DFT results

| Compound | Symmetry | Case | Functional | Remark | Result |
|---|---|---|---|---|---|
| non-crystalline HfO2 carrying 6.7 OH per nm² of surface | - | surface Hf atom (bonded to 7 O; 2.6 Å below the adsorbate-free surface's top heavy atom) beside intact adsorbed Hf(NMe2)4, coverage 0.84 per nm² | HSE06 ΔSCF on r²SCAN+rVV10 geometries | its lab check passed, but had no case like this; one small patch, and a learned potential made the glass; its calibration, in a metal, may not carry over; at best metastable, as a reacted form is lower; a bond of the surface opens; less sure for a transition metal in a compound | core-level Hf 4f7/2 binding energy (from the vacuum level of the adsorbate-free surface, calibrated to one measured line) 21.13 eV |
| bare Co(0001) | - | S atom (bonded to 3 Co of the surface) of reacted H2S (split into S (on Co) and 2 × H (on Co)), coverage 1.19 per nm² | PBEsol ΔSCF on r²SCAN+rVV10 geometries | not checked against measurements; other products may be lower | core-level S 2p3/2 binding-energy shift (relative to S bonded to 2 H in gaseous H2S, after adding the adsorbate-free surface's work function) -3.98 eV |
| one antimony atom on free-standing monolayer 1H-WSe2 with oxygen in place of one selenium of the upper face | - | - | RPBE on r²SCAN+rVV10 geometries | not checked against measurements; assumes that the spin changes freely | barrier to pass through the sheet from where it lands (from above) 5.49 eV; barrier to pass through the sheet from where it lands (from below) 5.54 eV |
| yttrium-doped wurtzite Al0.67Sc0.33N (16.7% of cation sites) | - | (0001) film at -3% biaxial strain, one quasi-random Al24Sc16Y8N48 cell, single domain | DFT (r2SCAN) | not checked against measurements | piezoelectric constant e33 1.90 C/m²; piezoelectric constant e31 -0.79 C/m²; piezoelectric constant e15 -0.49 C/m²; piezoelectric constant e31,f of a clamped film -1.92 C/m² |
| amorphous Al2O3 with 7.2 OH per nm² | - | reaction CHO2* + H2 → HCOOH + H* at a full inhibitor layer of HCOOH (bound by HCOOH + OH* → CHO2* + H2O; 4.5 per nm²), 1.11 nm² cell | r²SCAN+rVV10 | this method missed its lab check on layers' densities and losses; one patch of a glass that a learned potential made; the slab has a lower form | activation barrier (from the adsorbed state) 1.52 eV; transition-state energy (relative to the separated reactants) 1.44 eV; reaction energy (from the separated reactants to the adsorbed products) 1.25 eV; reaction energy (from the separated reactants to the separated products) 2.28 eV; desorption energy of the gaseous product 1.03 eV |
| non-crystalline SiO2 with 4.1 surface OH groups per square nanometer | - | reaction O-H* + acetone → O-(acetone·H)*, 1.45 nm² cell | ωB97M-V//r²SCAN+rVV10 | r2SCAN+rVV10 missed its lab check on barriers; one patch of a glass that a learned potential made; the slab has a lower form | activation barrier (from the adsorbed state) 1.62 eV; transition-state energy (relative to the separated reactants) 0.48 eV |
| Ti(CH2)Cl3(a) → TiCl3(a) + CH2(a), TiN(100), N/Ti termination | - | - | r²SCAN+rVV10//rev-vdW-DF2 | this method puts whole depositions too far uphill | reaction energy (each species adsorbed separately) 1.67 eV |
| the aqueous cleavage of the Si-H bond of Si-H at a corner of a ten-atom cage cut from silicon and capped with H, as on a (111) face (a cluster model of silicon) by water | - | 3 further explicit waters, in pure water, associative path | LC-ωPBE-D3(BJ)/SMD//B3LYP-D4 | this method missed its lab check | Gibbs energy of the reactant complex relative to the separated reactants (25 °C) 17.0 kJ/mol; Gibbs energy of the intermediate relative to the separated reactants (adduct, 25 °C) 126.2 kJ/mol; Gibbs energy of the second transition state relative to the separated reactants (Si-H breaks and 2 H transfers, 25 °C) 152.5 kJ/mol; Gibbs energy of the product complex relative to the separated reactants (25 °C) -20.4 kJ/mol |
| CH3 adsorbed on Co/Si-terminated CoSi(100) | - | - | rev-vdW-DF2 | this method missed its lab check | adsorption energy (negative if bound) -2.30 eV; formation energy (against CH4(g) and H2(g)) 0.16 eV |
| PtSe2 monolayer supported on a polar α-In2Se3-like Ga2Se3 monolayer | - | 1×1 on 1×1 cells, the polar layer strained to fit, as the polar layer's dipole switches from away from PtSe2 to toward it | r²SCAN+rVV10 | not checked against measurements | change in energy 1.21 meV/Å²; change in the electrostatic potential step (vacuum above minus below) 2.568 V; change in the valence band offset (PtSe2's edge minus the polar layer's) -1.274 eV; change in the mean electrostatic potential at PtSe2's atoms relative to the polar layer's 1.237 V |
| H-transfer step from adsorbed CH2CHC(O)CHC to the Ru(0001) surface, CH2CHC(O)CHC* → CHCHC(O)CHC* + H* | - | - | harmonic transition-state theory on RPBE//rev-vdW-DF2 | - | log10 of the forward rate constant in s⁻¹ (200 °C) 8.6; log10 of the forward rate constant in s⁻¹ (300 °C) 9.4; log10 of the forward rate constant in s⁻¹ (400 °C) 9.9; log10 of the backward rate constant in s⁻¹ (300 °C, per site at unit coverages) 7.2 |
| cubic NiSi2 | Fm-3m | C atoms dispersed at random in the lattice interstices, 2.9 per 100 lattice sites | r²SCAN on PBEsol geometries | many defects may have changed form on relaxing | density of states at the Fermi level 0.25 states/(eV atom) |
| antiparallel bilayer of WSi2N4 in AbBcBbA CbBaBbC stacking | - | sites lettered from the bottom, anions in capitals | optB86b-vdW | not checked against measurements | interlayer shear mode of rigid layers 7.9 cm-1; interlayer breathing mode of rigid layers 25.8 cm-1 |
| loss of one H atom from adsorbed PH2 to the surface, forming PH* and H*, on Al-terminated RuAl(100) | - | - | rev-vdW-DF2 | this method missed its lab check; the saddle has no imaginary mode on a rigid slab | activation barrier from the adsorbed reactant 0.49 eV |
| single O atom inserted into amorphous W2N | - | in one cell, at the highest saddle of the easiest endless path, with nearby atoms W 1.92, W 1.94, W 2.19, W 2.23 Å away, without zero-point energy | RPBE on rescaled r²SCAN geometries | not checked against measurements; a cell of the glass isn't fully settled; for H in metallic glasses such barriers are mostly above the measured ones; a learned potential made the glass | activation energy of permeation (per atom, from triplet O2 gas) 0.30 eV; activation energy of diffusion 3.16 eV |
| Cl–Pt pair (neutral atoms, isolated) | - | lowest electronic state found, classical scattering by the repulsive part of the potential, by centre-of-mass energy | scalar-relativistic ωB97M-V | not checked against measurements | momentum-transfer cross section (at 100 eV) 4.06 Å²; momentum-transfer cross section (at 300 eV) 2.60 Å²; momentum-transfer cross section (at 1000 eV) 1.43 Å²; momentum-transfer cross section (at 3000 eV) 0.737 Å² |
| SiHBr3 adspecies on the Si termination of NbSi2(10-12) | - | - | detailed balance with unit sticking on r²SCAN+rVV10//rev-vdW-DF2 | the same calculation in rev-vdW-DF2 missed its lab check on binding energies; some starts fell apart, so it may be short-lived | log10 of the desorption rate constant in s⁻¹ (200 °C) 12.2; log10 of the desorption rate constant in s⁻¹ (300 °C) 12.9; log10 of the desorption rate constant in s⁻¹ (400 °C) 13.4 |
| antiparallel bilayer SnS2 halfway between the AbC AcB and AbC BaC stackings | - | at -4% biaxial strain, sites lettered from the bottom, anions in capitals | HSE06-D3(BJ) on r²SCAN+rVV10 geometries | not checked against measurements; sensitive to the layer spacing, which this method didn't relax | energy relative to AbC AcB stacking 19.66 meV per unit cell |
| monoclinic HfZrO4 | Pc | hydrogen in an interstitial position complexed with yttrium substituting for zirconium, polar orthorhombic phase, Hf and Zr in alternate (001) planes, charge -2, C1 symmetry, local vibrational mode: the 2nd highest of 3 | RPBE at r²SCAN's lattice | - | harmonic wavenumber (96-site cell, one k-point) 1238 cm-1 |
| amorphous oxide with a metal composition of In:Ga:Zn = 2:2:1 | - | O atom (bonded to 1 In, 1 Ga and 2 Zn; 3.29 Å from the defect) at interstitial H (charge -1; as a hydroxyl; nearest metals Zn at 2.5 Å, Ga at 2.5 Å, In at 2.8 Å, Zn at 2.8 Å and In at 3.0 Å) | DFT (r2SCAN) | such values missed their lab check; a learned potential made the glass; metals trap two of the electrons, and in HSE06 such forms are almost never as stable as charge +1 | quadrupole coupling C_Q of ¹⁷O -3.27 MHz; field-gradient asymmetry η 0.39 |
| Langmuir–Hinshelwood step MoO2Cl2* + BH2* → MoO2Cl* + BH2Cl* on Mo(321) | - | - | harmonic transition-state theory on r²SCAN+rVV10//rev-vdW-DF2 | the same calculation in rev-vdW-DF2 missed its lab check on barriers; only an estimate, as no saddle converged; further bonds break past the saddle | log10 of the forward rate constant in s⁻¹ (200 °C, per site at unit coverages) -5.8; log10 of the forward rate constant in s⁻¹ (300 °C, per site at unit coverages) -2.5; log10 of the forward rate constant in s⁻¹ (400 °C, per site at unit coverages) -0.3; log10 of the backward rate constant in s⁻¹ (300 °C, per site at unit coverages) 6.7 |
| Al_Hf point defect in a-HfO2 sandwiched by Pt(111) contacts | - | 3.1 Å from the electrode's outer plane at interface 1, in the amorphous HfO2, at a site bonded to 6 O, 9.9×10¹³ per cm² | DFT (r2SCAN) | one site in one model | number of Bader electrons that the electrode gains from the defect -0.41; length of the Al atom's shortest bond, to O 1.84 Å; Bader charge of the Al atom 2.60 e |
| one Y atom on free-standing monolayer 1H-MoTe2 with two Te vacancies, one in each face and as close as they can be | - | where it lands, in a periodic sheet of 61 atoms | HSE06+rVV10 on r²SCAN+rVV10 geometries | - | highest filled level relative to the vacuum (on the atom's side) -4.82 eV; lowest empty level relative to the vacuum (on the atom's side) -3.64 eV |
| amorphous Ga-Zn oxide (Ga:Zn = 1:1) | - | Ga atom (bonded to 5 O; 3.27 Å from the defect) at an O vacancy (charge 0; the missing O was bonded to 3 Ga; nearest metals Ga at 1.5 Å, Ga at 1.7 Å, Ga at 2.7 Å, Zn at 3.1 Å and Zn at 3.2 Å) | LAK on r²SCAN geometries | such values missed their lab check; a learned potential made the glass | quadrupole coupling C_Q of ⁷¹Ga -19.8 MHz |
| IrF6(ads) on NH-precovered Ir(111) with a NH areal density of 5.8 × 10^14 cm⁻² | - | 1.03 nm² cell | rev-vdW-DF2 | the layer rearranges into a higher form than its reference, and a lower one may exist | net Bader charge on the adsorbate -1.46 e; work function change on adsorption 2.66 eV; highest harmonic wavenumber of the adsorbate 599 cm-1 |
| negative-ion formation pathway Mg(O2CH) + e⁻ → O2CH⁻ + Mg in the gas phase | - | - | ωB97M-V//ωB97X-D3(BJ) | not checked against measurements | thermochemical threshold energy at 0 K 0.03 eV |
| amorphous porous organosilicate (SiCOH) with a 2:3 molar ratio of methyl groups to silicon (Si27C18O45H54 structural model) | - | one H2 molecule, at one cell's lowest site, centred 2.78 Å from the nearest atom of the undisturbed glass, closest contact H to H 2.68 Å | r²SCAN on r²SCAN+rVV10 geometries | not checked against measurements; the glass is a bond-switching model | solution energy (from the free gas, negative if bound) -0.03 eV |
| P21/c monoclinic phase of HfO2 with Sc dopants at 6.25% of cation sites and charge-neutralizing O vacancies at 1.56% of sites | - | clamped to the polar phase's (111) plane at -1% biaxial strain, in its own lowest orientation, one quasi-random Hf30Sc2O63 cell | r²SCAN+rVV10 | not checked against measurements; the monoclinic phase is strongly distorted | calculated band gap (counting any defect levels) 4.20 eV |
| gaseous TiF4(OMe2) | - | name: (dimethyl ether)tetrafluorotitanium | ωB97X-D3(BJ) | - | Hirshfeld charge on the Ti atom 0.70 e; least positive Hirshfeld charge on one F atom -0.24 e; most positive Hirshfeld charge on one F atom -0.23 e; Hirshfeld charge on the dimethyl ether ligand 0.23 e |
| the gas-phase dissociative ionization e⁻ + SeOF3 → SeF3 + O⁺ + 2 e⁻ | - | - | PBE0-D3(BJ)//ωB97X-D3(BJ) | not checked against measurements | thermochemical threshold energy at 0 K 16.49 eV |
| Si0.5Ge0.5(100)-(2×1) with the dangling bond of each dimer atom saturated by one H | - | reaction Si-H* + Si2H6 → Si-SiH2(SiH3)* + H2, 1.22 nm² cell | optB88-vdW//r²SCAN+rVV10 | r2SCAN+rVV10 missed its lab check on barriers; one random arrangement of the alloy; other bonds change too | activation barrier (from the adsorbed state) 2.04 eV; transition-state energy (relative to the separated reactants) 1.58 eV |
| CH3C adsorbed on Si-terminated C54-TiSi2(111) | - | - | rev-vdW-DF2 | this method missed its lab check | formation energy (against CH4(g) and H2(g)) 1.86 eV |